Calculated properties

Calculations on Cd_Si in diamond cubic silicon (Fd-3m) (charge 0, spin 1, about C3v symmetry, nucleus: Si with 4 Si at 2.31 to 2.36 Å, 2.31 Å from the atom with the most spin, mean of 3 alike) with HSE06 (remark: the ground state is unsure; the isotropic part lacks core polarization) yield a smallest-magnitude principal value of the ²⁹Si hyperfine tensor of 2.50 MHz, a median-magnitude eigenvalue of A(²⁹Si) of 4.11 MHz and a ²⁹Si A-tensor eigenvalue of greatest magnitude of 4.94 MHz.